We ran HSE on the arsenic-hydrogen pair (As<sub>Ge</sub>–H<sub>i</sub>) in rutile germanium(IV) oxide (charge +1, spin 1/2, about C1 symmetry, nucleus: Ge with 6 O at 1.85 to 1.91 Å, 3.41 Å from the atom with the most spin) (remark: this charge is never the stable one; the isotropic part lacks core polarization) and found that its isotropic component of the germanium-73 hyperfine tensor is -15.3 MHz and its uniaxial part (A∥ − A<sub>iso</sub>)/2 of the Ge-73 hyperfine tensor is -0.38 MHz.
We ran HSE on interstitial vanadium (V, which isn't a vacancy) in diamond-cubic Ge [Fd-3m] (at the measured lattice, charge +1, spin 2, about Td symmetry, nucleus: Ge with 4 Ge at 2.43 to 2.45 Å, 5.01 Å from the atom with the most spin, mean of 4 alike) (remark: a mean over unlike nuclei or directions; the isotropic part lacks core polarization) and found that its isotropic component of the germanium-73 hyperfine tensor is -3.67 MHz and its uniaxial part (A∥ − A<sub>iso</sub>)/2 of the Ge-73 hyperfine tensor is 0.00 MHz.